DFT results

With DFT-r2SCAN, we obtain for MgHfZr in P21/m (2 + 2 superlattice) an average distance between Zr and its 12 nearest neighbours of 3.184 angstrom and an average distance between Hf and its 12 nearest neighbours of 3.173 angstrom.